Simulation summary

rev-vdW-DF2 predicts that an ordered monolayer of the carboxylic acid C12H25NO2 (R-COOH → RCOO* + ½ H2, R = 11-aminoundecyl) on bare (110) surface of RuAl (surface density 3.99 molecules per nm², 1 in each cell) (remark: r2SCAN+rVV10's magnetism here may be an artefact) has a no. of gauche bonds in tails of 0 per cell, a ⟨N_bonds⟩ (molecule–surface) of 2 per molecule, an O(molecule)–Al(surface) bond length of 1.91 Å and an O(molecule)–Ru(surface) bond length of 2.13 Å.
rev-vdW-DF2 gives an ordered monolayer of the sulfonic acid C18H38O3S (R-SO3H → RSO3* + H*, R = octadecyl, H* on a surface anion) on adsorbate-free rutile-type GeO2(110) (surface density 4.2 molecules per nm², 3 in each cell) (remark: sensitive to the slab's thickness; not every molecule is bonded to the surface; protons moved, so the layer isn't quite the equation's product) a no. of gauche bonds in tails of 0 per cell, a ⟨N_bonds⟩ (molecule–surface) of 1.33 per molecule and a mean O_ads–Ge_surf bond length of 2.03 Å.
rev-vdW-DF2 gives an ordered monolayer of the thiol C18H38S (R-SH → RS* + ½ H2, R = octadecyl) on β-Mo2N, clean (001) surface (surface density 5.54 molecules per nm², 1 in each cell) (remark: r2SCAN+rVV10's magnetism here may be an artefact) a no. of gauche bonds in tails of 0 per cell, a ⟨N_bonds⟩ (molecule–surface) of 2 per molecule and a mean S_ads–Mo_surf bond length of 2.52 Å.
rev-vdW-DF2 predicts that an ordered monolayer of the aminosilane C10H16F9NSi (O-H* + R-SiMe2(NMe2) → O-SiMe2R* + HNMe2, R = 1H,1H,2H,2H-perfluorohexyl) on hydroxylated α-Al2O3(0001) (15.3 bridging OH/nm²) (surface density 2.04 molecules per nm², 2 in each cell) has a no. of gauche bonds in tails of 1 per cell, a ⟨N_bonds⟩ (molecule–surface) of 1 per molecule and a mean Si_ads–O_surf bond length of 1.67 Å.
rev-vdW-DF2 predicts that an ordered monolayer of the amine C10H6F17N (R-NH2 → RNH2*, R = 1H,1H,2H,2H-perfluorodecyl) on (110) face of bare tantalum (surface density 3.72 molecules per nm², 2 in each cell) has a no. of gauche bonds in tails of 1 per cell, a ⟨N_bonds⟩ (molecule–surface) of 1 per molecule and a mean N_ads–Ta_surf bond length of 2.34 Å.
rev-vdW-DF2 gives an ordered monolayer of the aminosilane C12H29NSi (O-H* + R-SiMe2(NMe2) → O-SiMe2R* + HNMe2, R = octyl) on Si(111), with one OH on each top Si atom (surface density 2.23 molecules per nm², 2 in each cell) a no. of gauche bonds in tails of 0 per cell, a ⟨N_bonds⟩ (molecule–surface) of 1 per molecule and a mean Si_ads–O_surf bond length of 1.67 Å.
rev-vdW-DF2 predicts that an ordered monolayer of the carboxylic acid C12H22O2 (R-COOH → RCOO* + ½ H2, R = undec-10-enyl) on bare (100) surface of TiN (surface density 4.48 molecules per nm², 2 in each cell) has a no. of gauche bonds in tails of 0 per cell, a ⟨N_bonds⟩ (molecule–surface) of 2 per molecule and a mean O_ads–Ti_surf bond length of 2.07 Å.
rev-vdW-DF2 gives an ordered monolayer of the thiol C12H23F3S (R-SH → RS* + ½ H2, R = 12,12,12-trifluorododecyl) on (111) face of bare silver (surface density 3.97 molecules per nm², 2 in each cell) (remark: without the metal adatoms that real thiolates bind) a no. of gauche bonds in tails of 0 per cell, a ⟨N_bonds⟩ (molecule–surface) of 2.5 per molecule and a mean S_ads–Ag_surf bond length of 2.57 Å.
rev-vdW-DF2 predicts that an ordered monolayer of the amine C4H11N (R-NH2 → RNH2*, R = butyl) on adsorbate-free rutile-type SnO2(110) (surface density 2.33 molecules per nm², 1 in each cell) (remark: sensitive to the slab's thickness) has a no. of gauche bonds in tails of 0 per cell, a ⟨N_bonds⟩ (molecule–surface) of 1 per molecule and a N(molecule)–Sn(surface) bond length of 2.26 Å.
rev-vdW-DF2 gives an ordered monolayer of the amine C8H19N (R-NH2 → RNH2*, R = octyl) on (111) face of bare gold (surface density 4.58 molecules per nm², 1 in each cell) (remark: without the herringbone reconstruction) a no. of gauche bonds in tails of 0 per cell, a ⟨N_bonds⟩ (molecule–surface) of 1 per molecule and a N(molecule)–Au(surface) bond length of 2.51 Å.
rev-vdW-DF2 predicts that an ordered monolayer of the phosphonic acid C6H6F9O3P (R-PO(OH)2 → RPO3H* + ½ H2, R = 1H,1H,2H,2H-perfluorohexyl) on (111) face of bare rhodium (surface density 2.3 molecules per nm², 1 in each cell) has a no. of gauche bonds in tails of 0 per cell, a ⟨N_bonds⟩ (molecule–surface) of 2 per molecule and a mean O_ads–Rh_surf bond length of 2.10 Å.
rev-vdW-DF2 gives an ordered monolayer of the amine C12H27N (R-NH2 → RNH2*, R = dodecyl) on (111) face of bare platinum (surface density 3.75 molecules per nm², 1 in each cell) a no. of gauche bonds in tails of 0 per cell, a ⟨N_bonds⟩ (molecule–surface) of 1 per molecule and a N(molecule)–Pt(surface) bond length of 2.15 Å.